* Mn2Fe7Co [P1]: MACE-MPA-0 (machine-learned potential) elastic-constant Debye temperature T_D 464.9 K
* RbAg2AuSe2 [C2/m]: r2SCAN electron band mass 0.38 m_0
* Mg₆LaCu₂ [P4/mmm], Ca(Mg) defect (site 2 of 3), substitution level 1/24: PET-OMat-S (machine-learned potential) substitution energy 0.19 eV
* LiRh4GaO8 [F-43m], neutral Rh-on-Ga antisite, 56-atom cell: TASK total magnetic moment per cell 2 Bohr magnetons, maximum local spin moment 1.907 Bohr magnetons
* Sc₂HfInC [P4/mmm], Hf(In)⁰ defect, 30-atom host supercell, chemical potentials taken from the elemental phases: OFR2 (remark: doubtful: it includes the strain energy of another functional's geometry) formation energy E_f 2.95 eV
* RbKAuBi [Ama2]: HSE06 theoretical largest gap near E_F 1.475 eV, theoretical ε(lowest unoccupied) − ε(highest occupied) 1.475 eV
* (11-20)-oriented HfCuZn surface [P-6m2], slab thickness = 6.4 Å: r2SCAN E_vac − E_F 4.46 eV
* YPt2Ge2 [P4/nmm]: HSE06 mean density of states in a window of roughly ±0.2 eV centred on E_F 0.414 states/eV per atom
* (11-20)-oriented BaPdP surface [P-6m2], slab thickness = 8.3 Å: optB88-vdW E_vac − E_F 3.15 eV
* RuAl₂ [I4/mmm], Mn(Al) defect, substitution level 1/32: r2SCAN unit-cell parameter a 3.119 Å, unit-cell parameter c 8.476 Å, mean dopant–neighbour distance over the 14 closest atoms 2.802 Å, relative change in mean atomic volume 0.159 %
* RbClF [I4/mmm], (110) surface, 8.4 Å film: vdW-DF-cx ionization potential (IP) 5.87 eV
* SrZn₂, (10-11)-oriented film, slab thickness of about 14 Å: r2SCAN mean density of states in a window of roughly ±0.2 eV centred on E_F 0.770 states/eV per atom
* Na2Nb2Se3S [P3m1]: HSE06 unit-cell parameter a 3.496 Å, unit-cell parameter c 14.75 Å
* NbCr4Ga [F-43m], Si substituting for Ga, 1 in 4: r2SCAN+rVV10 substitution energy -0.20 eV
* B19 TiPt: PBEsol+DMFT maximum PM-phase persistent d-shell moment 0.211 Bohr magnetons, largest equal-time local magnetic moment of any d shell 1.615 Bohr magnetons, quasiparticle mass enhancement 1/Z 1.201
* SnGeSTe [Pm], neutral Ge vacancy, 32-atom cell: r2SCAN theoretical ε(lowest unoccupied) − ε(highest occupied) 0.000 eV
* (10-11)-oriented Rh₃In₄ surface [R-3m], slab thickness = 11.5 Å: HSE12s (remark: doubtful: it includes the strain energy of another functional's geometry) surface energy γ 1.41 J m-2
* BaMgCu2 [P63/mmc], Mn substituting for Cu, 1 in 16: HSE06 mean density of states in a window of roughly ±0.4 eV centred on E_F 0.459 states/eV per atom, spin polarisation near the Fermi level -3.23 %, maximum local spin moment 4.605 Bohr magnetons
* Cs3Na5Te8 [Cm]: PBEsol (remark: doubtful: the cells may differ in a second way, such as a distortion that only some of them made, so their differences needn't come from the stated change) theoretical band gap 0.51 eV
* 6R-TaS2 [R3m], Li substituting for Ta (site 2 of 2), 1 in 8: r2SCAN+D3(BJ) unit-cell parameter a 3.360 Å, unit-cell parameter c 35.36 Å, mean dopant–neighbour distance over the 6 closest atoms 2.539 Å, relative change in mean atomic volume -0.047 %
* chalcopyrite magnesium germanium arsenide: AK13 theoretical largest gap near E_F 1.716 eV, theoretical ε(lowest unoccupied) − ε(highest occupied) 1.716 eV
* cobalt (Co) [P6/mmm], (0001) surface plane, slab thickness = 8.8 Å: PBEsol (remark: doubtful) spin-orbit-induced magnetic anisotropy energy (positive for an easy axis) -0.057 meV atom⁻¹, magnetocrystalline anisotropy energy per unit film area (positive for an easy axis) -0.762 mJ/m²
* Zr3Nb2N5 [C2/m], neutral Nb-on-Zr antisite (site 1 of 2), 30-atom cell, from the pure elements: r2SCAN formation energy E_f 1.52 eV
* (110)-oriented LaSc₅Zn₄ surface [P4/mmm], slab thickness = 4.7 Å: HSE06 (remark: doubtful: it includes the strain energy of another functional's geometry) surface energy γ 1.24 J m-2